DFT results

With HSE06, we obtain for LaCaSrBaTe4 (space group P2/m) an enthalpy of formation of -1.9 eV per atom.

Calculations on CrNb5 (space group Cmmm) with HSE06 (remark: doubtful: it includes the strain energy of another functional's geometry) yield an enthalpy of formation of 0.2 eV per atom.

Calculations on Ti2PdRh5 (space group I4/mmm) with PBEsol yield an enthalpy of formation of -0.6 eV per atom.

With PBEsol, we obtain for ZrTa3C3Si (space group R3m) an enthalpy of formation of -0.7 eV per atom.

With SevenNet-0 (machine-learned potential), we obtain for Al12NbHf3 (space group Im-3m) an enthalpy of formation of -0.4 eV per atom.

Calculations on Hf2TaSi2Ge (space group Cmmm) with optB88-vdW (remark: doubtful: it includes the strain energy of another functional's geometry) yield an enthalpy of formation of -0.3 eV per atom.

Calculations on Au3RuLa4 (space group Pmm2) with SevenNet-l3i5 (machine-learned potential) yield an enthalpy of formation of -0.7 eV per atom.

Calculations on Mg3SSeTe (space group Imm2) with PBEsol yield an enthalpy of formation of -1.1 eV per atom.

Calculations on PtHf3S7Se (space group P3m1) with SCAN (remark: doubtful: it includes the strain energy of another functional's geometry) yield an enthalpy of formation of -1.5 eV per atom.

Calculations on SrFe2Se6 (space group P-31m) with LDA (remark: doubtful: it includes the strain energy of another functional's geometry) yield an enthalpy of formation of -0.5 eV per atom.

Calculations on Pt3Ti3Ge2Si (space group Imm2) with SevenNet-l3i5 (machine-learned potential) yield an enthalpy of formation of -0.9 eV per atom.

Calculations on TlLiO (space group Pmmn) with r2SCAN (remark: doubtful: it includes the strain energy of another functional's geometry) yield an enthalpy of formation of -1.3 eV per atom.

Calculations on PtAlCu10 (space group P-62m) with vdW-DF-cx yield an enthalpy of formation of -0.1 eV per atom.

Calculations on Cd2Pb2S3Se (space group P4/mmm) with HSE06 (remark: doubtful: it includes the strain energy of another functional's geometry) yield an enthalpy of formation of -0.5 eV per atom.

Calculations on Hg2GeSiP4 (space group I-4) with r2SCAN yield an enthalpy of formation of -0.1 eV per atom.

Calculations on AlGaCo4Ti2 (space group P4/mmm) with r2SCAN yield an enthalpy of formation of -0.5 eV per atom.